Computed values

compound & symmetry & system & theory & remark & result \\
\hline
iron interstitial in amorphous SiO2 & - & in charge state +1, mean value across supercells & r²SCAN & a learned potential made the glass & Bader atomic charge of Fe at the TS of the hop 0.87 e; total spin moment at the transition state (TS) of the hop 3 μB; nearest-neighbour distance of Fe at the migration saddle point 2.15 Å; host strain energy at the saddle point of the hop 0.54 eV \\
the reaction W((CH3)3CN)2(N(CH3)2)* → W((CH3)3CN)(N(CH3)2)* + (CH3)3CN* on W(110) & - & - & RPBE//rev-vdW-DF2 & this method puts whole depositions too far uphill & reaction energy with each species adsorbed separately -1.25 eV \\
amorphous In-Zn-O with In:Zn = 1:1 & - & O atom (bonded to 2 In and 2 Zn; 2.76 Å from the defect) at an O vacancy holding one H (charge +1; as H on metal; the missing O was bonded to 1 In and 3 Zn; nearest metals Zn at 1.9 Å, In at 1.9 Å, Zn at 2.1 Å, Zn at 2.6 Å and Zn at 3.3 Å) & HSE06 on r2SCAN geometries & such values missed their lab check; a learned potential made the glass & nuclear quadrupole coupling constant C_Q of ¹⁷O 3.69 MHz \\
amorphous HfO2 with 6.7 OH per nm² & - & Hf atom (in C8H25HfN4; bonded to 4 N, and to 2 O of the surface) of reacted Hf(NMe2)4 (turned into C8H25HfN4 (with H from the slab, on Hf and O)), coverage 0.84 per nm² & r2SCAN ΔSCF on r2SCAN+rVV10 geometries & its lab check passed, but had no case like this; one small patch, and a learned potential made the glass; other products may be lower; less sure for a transition metal in a compound & Hf 4f7/2 core-level shift with respect to the substrate line 0.04 eV; initial-state component of the Hf 4f7/2 binding energy shift with respect to the substrate line 0.00 eV; screening component of the substrate-referenced hafnium 4f7/2 binding-energy shift 0.04 eV \\
SiO2 (amorphous, dried, strained and exposed Si, free OH: 1.4/nm²) & - & F atom (bonded to Si of the surface) of reacted WF6 (split into F5W (on O) and F (on Si)), 0.69 nm⁻² coverage & r2SCAN+rVV10 & one small patch, and a learned potential made the glass; the surface is metastable, as it has a lower form; other products may be lower & F–Si bond length to the surface 1.57 Å; z − z(top heavy atom of the adsorbate-free surface) -0.1 Å \\
layered hexagonal GaN, held flat & - & epitaxially strained to the (0001) plane of the wurtzite phase at +3% biaxial strain & HSE06 on r2SCAN+rVV10 geometries & this method missed its lab check & calculated band gap E_g 2.8 eV \\
gas-phase reaction SbH2(OiPr) → SbH3 + Me2CO & - & - & ωB97M(2)//PBE0-D3(BJ) & not checked against measurements & one-step enthalpy of the transition state relative to the reactants at 298 K 221.1 kJ mol⁻¹ \\
amorphous In-Ga-O with In:Ga = 3:1 & - & In atom (bonded to 5 O; 3.95 Å from the defect) at interstitial H (charge -1; as H on metal; nearest metals In at 1.8 Å, In at 2.1 Å, In at 3.1 Å, In at 3.5 Å and In at 3.7 Å) & LAK on r2SCAN geometries & such values missed their lab check, which had only other elements; a learned potential made the glass; usually not the lowest form at this charge & C_Q (e²qQ/h) of ¹¹⁵In 234 MHz \\
isolated slab with 8 metal-atom layers built from bulk antipolar Pbca ZrO2 in the (201) orientation & - & H2O adsorbed on both surfaces at 3 per 75 Å² each, indexed to lattice parameters 10.1, 5.3 and 5.1 Å & one-shot HSE06 on r2SCAN+rVV10 orbitals and geometries & not checked against measurements; sensitive to the arrangement of H & ionization potential change ΔI compared with the bare slab (bulk valence band top to vacuum level, both faces averaged) 0.38 eV \\
S_Zr in free-standing monolayer 1T-ZrS2 & - & - & dielectric-dependent range-separated hybrid r2SCAN & one charge is never the lowest in HSE06 (negative U); an unsure charge correction; such values missed their lab check & double donor level (2+/+) above E_v 0.99 eV; double donor level (2+/+) below E_c 1.86 eV; (+2/+1) charge transition level relative to the vacuum level -6.51 eV \\
gas-phase ligand exchange Hf(N(CH3)2)4 + BH3 → HfH(N(CH3)2)3 + BH2N(CH3)2 & - & - & transition-state theory with Eckart tunneling on PBE0-D3(BJ)//ωB97X-D3(BJ) & not checked against measurements; in ωB97M-V at 300 °C it's limited by collisions, so only an upper bound; overstated, as the saddle lies below the reactants; the pair may be trapped as a complex & log₁₀ of the second-order rate constant (cm³ molecule⁻¹ s⁻¹) in the infinite-pressure limit at 100 °C -9.2; log₁₀ of the second-order rate constant (cm³ molecule⁻¹ s⁻¹) in the infinite-pressure limit at 200 °C -9.2; log₁₀ of the second-order rate constant (cm³ molecule⁻¹ s⁻¹) in the infinite-pressure limit at 300 °C -9.1; log₁₀ of the second-order rate constant (cm³ molecule⁻¹ s⁻¹) in the infinite-pressure limit at 400 °C -9.1 \\
interstitial H in amorphous In-Ga-Zn oxide (In:Ga:Zn = 1:1:4) & - & charge +1, as a hydroxyl whose O is bonded to Zn at 1.99 Å, In at 2.17 Å, Ga at 2.27 Å, with the next O 1.81 Å from H & r²SCAN & a learned potential made the glass; this method's wavenumbers just missed their lab check & harmonic O-H stretching frequency 3390 cm⁻¹; length of the O–H bond 0.982 Å; H Bader charge 0.61 e \\
a-InGaZnO (In:Ga:Zn = 1:3:2) & - & O atom (bonded to 1 In, 1 Ga and 2 Zn at 1.89 to 2.25 Å), melt-quench model no. 7, without defects & LAK on r2SCAN geometries & such values missed their lab check; a learned potential made the glass & nuclear quadrupole coupling constant C_Q of ¹⁷O 1.52 MHz \\
clean Pt(111) surface after uptake of 5.0 Cl atoms/nm² & - & reaction HCl(g) → Cl(surface) + 1/2 H2(g), 0.80 nm² surface cell & RPBE//r2SCAN+rVV10 & r2SCAN+rVV10 missed its lab check; r2SCAN+rVV10's magnetism here may be an artefact & ΔE_r averaged over coverage from 0 to this value 0.05 eV \\
carbon at the coincidence-lattice interface of rhodium (111) with the (0001) face of β-phase Si3N4 & - & most stable interstitial site, 1.56 nm² per solute atom, 25:3 coincidence of surface unit cells, 30° in-plane rotation, strain in Si3N4 of 2% and 2% & r²SCAN & not checked against measurements; an idealized interface, with no sites tried inside the Si3N4 & E_seg vs. interstitial solute in bulk Rh (E_seg < 0: segregation favored) -0.89 eV \\
cubic NW & Pm-3m, #221 & copper substitutional on nitrogen (Cu_N) & PBEsol on r2SCAN geometries & not checked against measurements & E_sol(Cu) vs. bulk Cu and N2 3.44 eV \\
monoclinic (P21/c) HfO2 with Lu on 6.25% of the cation sites and compensating vacancies on 1.56% of the O sites & - & stress-free, one quasi-random Hf30Lu2O63 cell & r2SCAN+rVV10 & not checked against measurements & bulk modulus (Voigt–Reuss–Hill average) 192 GPa; shear modulus (Voigt–Reuss–Hill average) 100 GPa \\
amorphous-phase Ga2O3 & - & Ga atom (with a share of the trapped electrons; neighbours O at 1.84, 1.89 and 1.93 Å; nearest metal Ga at 2.49 Å; 1.61 Å from the defect) at an O vacancy (charge 0; the missing O was bonded to 3 Ga; nearest metals Ga at 1.6 Å, Ga at 1.6 Å, Ga at 3.0 Å, Ga at 3.1 Å and Ga at 3.8 Å) & r²SCAN & a learned potential made the glass & defect-induced increase in the s-electron population of the atom's sphere 0.12 \\
β-N4Si3 & - & zirconium substitutional on silicon (Zr_Si), charge -1, spin 1/2, about Cs symmetry, nucleus: Zr with 5 N at 2.02 to 2.70 Å, part of the defect and with the most spin & HSE & hardly checked against measurements for such a metal; the orbital term is left out, and may be large; the isotropic part lacks core polarization & Zr-91 spin-dipolar hyperfine constant A_dip (A∥ = A_iso + 2A_dip) -18.5 MHz \\
gaseous SnCl3(O2CH) & - & name: trichloro(formato)tin & ωB97X-D3(BJ) & - & narrowest Cl–Sn–O angle 89 degrees; largest Cl–Sn–O bond angle 154 degrees; O–Sn–O angle 59 degrees \\
C2H4(ads) → CH2CH(ads) + H(ads) on Ru(0001) at a CH precoverage of 9.8 nm⁻² & - & surface cell area 1.02 nm² & r2SCAN+rVV10//rev-vdW-DF2 & not checked against measurements & reaction energy with each species adsorbed separately -0.27 eV \\
wurtzite AlN with Er on 8.33% of the cation sites & - & stress-free, one quasi-random Al44Er4N48 cell, lowest unconstrained path found for polarization reversal in 48 formula units & r²SCAN & not checked against measurements & ΔE_sw (switching barrier) 71.5 meV per formula unit \\
β-HNiZr & Cmcm, #63 & r2SCAN cell and atomic positions, with b > c > a & LAK + Boltzmann transport with a constant relaxation time & the same calculation in r2SCAN missed its lab check on Hall coefficients for a constant mean free path; so anisotropic that a polycrystal's value can lie far from the mean & low-field Hall coefficient R_0 for H ∥ a at T = 295 K -0.345 ×10⁻¹⁰ m³/C; ordinary Hall coefficient for B ∥ b and ω_cτ ≪ 1 at 295 K (R_H < 0 for electrons) 0.480 ×10⁻¹⁰ m³/C; normal Hall coefficient at 295 K in a weak magnetic field parallel to c (negative for n-type conduction) 2.02 ×10⁻¹⁰ m³/C; directional mean of the ordinary Hall coefficient for ω_cτ ≪ 1 at 295 K (R_H < 0 for electrons) 0.717 ×10⁻¹⁰ m³/C \\
a-InGaZnO (In:Ga:Zn = 2:3:1) & - & Ga atom (with a share of the trapped electrons; neighbours O at 1.91, 1.98, 1.98 and 2.03 Å; nearest metal In at 2.83 Å; 3.22 Å from the defect) at interstitial H (charge -1; as a hydroxyl; nearest metals Ga at 2.5 Å, Ga at 2.6 Å, Ga at 2.6 Å, In at 2.9 Å and In at 2.9 Å) & r²SCAN & not checked against measurements; a learned potential made the glass; it may ionize in a larger cell; metals trap two of the electrons, and in HSE06 such forms are almost never as stable as charge +1; without the cell's charged background, about 0.2 eV higher per unit of positive charge; with the core hole its sign may differ & initial-state Ga 1s core-level shift (CLS) from the mean Ga binding energy in the defect-free film 0.18 eV; Ga 1s binding energy shift without final-state effects, relative to the same atom in the absence of the defect 0.01 eV \\